Computed values

Compound	System	Method	Remark	Isotropic ⁹¹Zr hyperfine coupling a [MHz]
m-zirconia	interstitial N, charge +2, spin 1/2, about C1 symmetry, nucleus: Zr with 7 O at 2.03 to 2.28 Å, 2.96 Å from the atom with the most spin	PBEsol on HSE06 geometries	the isotropic part is numerically unsure by about 3 MHz; the isotropic part lacks core polarization	-17.1